[harmonic transition-state theory on RPBE//rev-vdW-DF2] Rh(CH₂CHCH₂)(CO)* → Rh(CO)* + CH₂CHCH₂* on Rh(211) (remark: no saddle, and the path may rise further): base-10 logarithm of the forward reaction rate constant in s⁻¹ at 200 °C = 12.6, base-10 logarithm of the forward reaction rate constant in s⁻¹ at 300 °C = 12.6, base-10 logarithm of the forward reaction rate constant in s⁻¹ at 400 °C = 12.6, log10 of the reverse rate constant in s⁻¹ at 300 °C, per site at unit coverages = 9.9